{"compound": "Ba2Ag2S2Se", "space_group": "C2/m", "system": "(001)-oriented surface, 11.9 Å film", "method": "PBEsol", "surface energy [J m⁻²]": 0.32}
{"compound": "TlTaSe3", "space_group": "Pnma", "system": "(001)-oriented surface, 22.1 Å film", "method": "HSE06", "surface energy [J m⁻²]": 0.07}